DFT results

rev-vdW-DF2 on r2SCAN+rVV10 geometries run on amorphous phase of SiO₂, one He atom, at one cell's bottleneck, in a ring of 6 Si and 6 O atoms, centred 2.31 Å from the nearest atom of the undisturbed glass, closest contact He to O 2.47 Å (remark: not checked against measurements; a learned potential made the glass) finished: barrier to permeation (highest point of the easiest path through the glass, relative to the free gas) = 0.20 eV, barrier to diffusion (highest point of the easiest path through the glass, relative to the lowest site) = 0.25 eV